crystal  symmetry  system  functional  remark  highest-frequency Γ mode without LO–TO splitting [cm-1]
zirconium niobium gallium nitride (Zr3NbGa2N2)  P3m1, trigonal  -  PBEsol  without LO-TO splitting  548
scandium titanium nitride (Sc2TiN)  Immm, orthorhombic  -  PBEsol  without LO-TO splitting  563
lanthanum lutetium yttrium oxide (LaLuY2O6)  Pm, monoclinic  -  r2SCAN  without LO-TO splitting  585
Cl3Si  R-3, rhombohedral  at a pressure of 4 GPa  LDA  without LO-TO splitting  649
Pt-Ni-Au compound Pt3Ni2Au  P4/mmm, tetragonal  at a pressure of 10 GPa  PBEsol  without LO-TO splitting  271
tantalum niobium phosphide (TaNb2P3)  I41md, tetragonal  -  r2SCAN  without LO-TO splitting  397
platinum nickel silicide (Pt5NiSi3)  Amm2, orthorhombic  -  PBEsol  without LO-TO splitting  417
Ti-Zn-Ga compound Ti3Zn2Ga  P4/mmm, tetragonal  (001) biaxial strain, ε = +1.5%  PBEsol  without LO-TO splitting  260
SrCaYAgSe4  P2/m  -  r2SCAN  without LO-TO splitting  229
Sr-Hg-Ga compound SrHg3Ga  I4mm, tetragonal  -  PBEsol  without LO-TO splitting  181
CN2Ti6Zr3  C2/m, monoclinic  (001) biaxial strain, ε = +2.4%  PBEsol  without LO-TO splitting  655
BiRbSTe  R3m, rhombohedral  -  PET-OMat-S+D3(BJ) (machine-learned potential)  without LO-TO splitting  210
calcium indium nitride (Ca3InN)  Pm-3m, cubic  -  r2SCAN  without LO-TO splitting  287
W-Pt compound WPt  P4/nmm, tetragonal  -  PET-OMAD-S (machine-learned potential)  without LO-TO splitting  205
CdHg3S4  P-43m  -  PET-MAD-S 1.6 (machine-learned potential)  without LO-TO splitting  270
α-NbPd3  -  -1.5% (110) biaxial strain, out-of-plane dimension fixed  PBEsol  without LO-TO splitting  232
MgSSe7Zn7  P3m1, trigonal  -  PET-MAD-S 1.6 (machine-learned potential)  without LO-TO splitting  342
Au-Sn compound AuSn2  R-3m, rhombohedral  [11-20]–[0001] shear strain: +1.5%  optB88-vdW  without LO-TO splitting  97
AgZn2GaSe4  I-42m  +2.4% uniaxial strain along [110]  PBEsol  without LO-TO splitting  243
LaAl  Pm-3m  -  PBEsol  without LO-TO splitting  199
Mg-Sc-Ta compound Mg3Sc4Ta  P4/mmm, tetragonal  -  PET-OMat-S (machine-learned potential)  without LO-TO splitting  247
Zr-Sc-Rh compound ZrScRh10  C2/m, monoclinic  -1.5% [100] uniaxial strain  r2SCAN  without LO-TO splitting  251
HfPtNiZn  F-43m  -  HSE12+SOC  without LO-TO splitting  167
beta-Bi2O11Ti4  -  +1% [010] uniaxial strain  r2SCAN  without LO-TO splitting  897